DFT results

LDA gives HfZrSi<sub>2</sub>O<sub>8</sub> [I-4m2] a formation enthalpy of -3.59 eV atom⁻¹.
PBE+D4 gives MgCd2ZnHg2O6 [Cm] (remark: doubtful: it includes the strain energy of another functional's geometry) a formation enthalpy of -1.11 eV atom⁻¹.
AM05 predicts that Zn<sub>6</sub>Se<sub>2</sub>STe<sub>3</sub> [P31m] has a formation enthalpy of -0.41 eV atom⁻¹.
WC predicts that the lanthanum yttrium aluminum oxide LaY<sub>2</sub>Al<sub>3</sub>O<sub>9</sub> [P-3m1] (remark: doubtful: it includes the strain energy of another functional's geometry) has a formation enthalpy of -3.40 eV atom⁻¹.
r2SCAN gives CoCuAl intermetallic [I4mm] (remark: doubtful: it includes the strain energy of another functional's geometry) a formation enthalpy of -0.14 eV atom⁻¹.
AM05 gives Cd<sub>2</sub>SSe [R3m] a formation enthalpy of -0.58 eV atom⁻¹.
LAK gives HInO<sub>2</sub> [Pmn2<sub>1</sub>] (remark: doubtful: it includes the strain energy of another functional's geometry) a formation enthalpy of -1.71 eV atom⁻¹.
As measured, CaTe (Fm-3m) has a formation enthalpy of -263.6 kJ/mol (B1, 298.15 K). PET-OMat-S (machine-learned potential) predicts that rock salt CaTe [Fm-3m] has a formation enthalpy of -1.65 eV atom⁻¹.
AM05 predicts that GaAlNP [P3m1] (remark: doubtful: it includes the strain energy of another functional's geometry) has a formation enthalpy of -0.46 eV atom⁻¹.
PBE gives a sheet of Ti2Mo2TeSe7 a formation enthalpy of -0.72 eV atom⁻¹.
PBE predicts that the gallium aluminum oxide Ga<sub>3</sub>AlO<sub>6</sub> [R3] has a formation enthalpy of -2.07 eV atom⁻¹.
In the lab, InAs (cubic, F-43m) shows a formation enthalpy of -58 kJ/mol. rev-vdW-DF2 gives wurtzite InAs (remark: doubtful: it includes the strain energy of another functional's geometry) a formation enthalpy of -0.17 eV atom⁻¹.
PBEsol predicts that the rubidium platinum palladium carbide Rb<sub>4</sub>PtPdC<sub>4</sub> [P-3m1] has a formation enthalpy of 0.02 eV atom⁻¹.
PBE gives TiHfCN [P4/mmm] a formation enthalpy of -1.32 eV atom⁻¹.
PBE predicts that the titanium cobalt nickel silicide Ti<sub>3</sub>Co<sub>2</sub>NiSi<sub>3</sub> [Amm2] has a formation enthalpy of -0.79 eV atom⁻¹.
MACE-MPA-0 (machine-learned potential) gives the copper tin oxide CuSnO<sub>2</sub> [P4mm] (remark: doubtful: it includes the strain energy of another functional's geometry) a formation enthalpy of -0.95 eV atom⁻¹.